[rVV10] PNO2H6 in C2/m: mean distance from the H site to its first shell of neighbours = 1.510 Å